{"compound": "AgCu4Zn8", "space_group": "C2/m", "system": "neutral zinc-site vacancy (V_Zn) (site 3 of 4), 26 atoms per supercell, pure elements as reference", "method": "PET-OMat-S (machine-learned potential)", "energy of formation [eV]": 0.85}
{"compound": "Nb5SnGe2", "space_group": "Fmmm", "system": "tungsten dopant on a niobium site (W_Nb) (site 2 of 3), 1-in-20 replacement", "method": "r2SCAN meta-GGA", "a [Å]": 9.628, "b-axis lattice constant [Å]": 9.639, "c-axis length [Å]": 12.12, "mean dopant-site bond length (CN = 11) [Å]": 2.955, "relative variation of the volume per atom [%]": -0.554}
{"compound": "InGa2Sn", "space_group": "P4/nmm", "system": "neutral gallium-site vacancy (V_Ga) (8-fold site), 32-atom simulation cell", "method": "DFT (PBEsol)", "remark": "doubtful", "average DOS within approximately ±0.4 eV of the Fermi level [states/eV per atom]": 0.521}
{"compound": "ZrNb2C3", "space_group": "Immm", "system": "(010) facet, slab thickness = 9.0 Å", "method": "r2SCAN meta-GGA", "work function [eV]": 3.40}